We ran HSE06@PBE on Ga3InSe4 in P3m1, trigonal and found that its calculated electronic band gap is 1.3 eV.

We ran r2SCAN on a 2D sheet of PtTaS4 and found that its WF is 5.2 eV.